Computed values

crystal, space group, system, method, remark, density of states within about 0.2 eV of the Fermi level [states/eV per atom]
Hf2Ge, "I4/mcm, #140", "under uniaxial strain of +4.5% in the [100] direction, other dimensions fixed", r2SCAN+SOC, doubtful, 0.312